Crystal & Case & Theory & Remark & Minimum bond distance r$_{min}$(Al–C) [Å] & Longest Al-C bond distance [Å] & Aluminum–chlorine bond length [Å] & Bond length between adsorbate Al and surface N [Å] & Δz above the uppermost heavy atom of the adsorbate-free surface [Å] \\
\hline
bare, distorted (100) surface of cubic TaN & Al atom (bonded to 2 C and Cl, and to N of the surface) of intact adsorbed AlMe2Cl, coverage 0.65 per nm² & r²SCAN+rVV10 & the thin slab distorts; the surface is metastable, as it has a lower form & 1.94 & 2.01 & 2.27 & 1.86 & 2.0 \\